Computed values

formula & space group & system & functional & remark & result \\
\hline
ZnNi2GeO5 & C2 & - & r2SCAN+U & - & volume 10.1 Å³ per atom \\
Fr$_2$SrCdAt$_6$ & I4/m & - & r2SCAN+rVV10 & - & crystal density 6.44 g cm⁻³; energy above the lowest-energy combination of other phases 39 meV per atom \\
Cu6Ni3W4S20 & C2 & - & r2SCAN+rVV10 & - & volume 17.0 Å³ per atom \\
YCoCdZn3 & R3m & - & r2SCAN meta-GGA & the magnetic order is undecided & net spin moment 0.00 Bohr magnetons per atom \\
La$_2$TcO$_5$ & P2$_1$/c & - & HSE06 hybrid DFT & - & E$_f$ -2.87 eV/atom \\
ErFeZn$_2$ & R3m & - & r2SCAN meta-GGA & 4f moments left out & maximum local magnetic moment 2.58 Bohr magnetons; μ$_{0M}$ 0.00 T; spin polarization ratio at the Fermi energy (absolute value) 0.00 %; energy gain of the FM state over the most stable alternative spin configuration -7 meV per magnetic atom \\
Ca$_5$CAs$_2$ & P2$_1$/c & - & r2SCAN+rVV10 & - & E$_f$ -0.88 eV/atom \\
ScZn2Ga & P3 & no spin & r2SCAN meta-GGA & - & crystal density 6.02 g cm⁻³; cohesion energy 2.88 eV/atom; Fermi-level density of states 0.264 per eV per atom \\
Ga2HfTe5 & P21/m & no spin & r2SCAN+rVV10 & - & crystal density 6.25 g cm⁻³; cohesion energy 3.74 eV/atom; Fermi-level density of states 0.134 per eV per atom \\
Ni$_2$CoS$_6$ & P2$_1$/c & - & r2SCAN meta-GGA & - & shear modulus μ 70 GPa; Young's modulus 171 GPa \\
cyclododecasulfur (S) & - & (103) slab & r2SCAN+D4 & - & E$_{surf}$ 0.13 J/m^2 \\
InSi$_3$N$_5$ & Imm2 & - & r2SCAN meta-GGA & - & net spin moment 0.00 Bohr magnetons per atom \\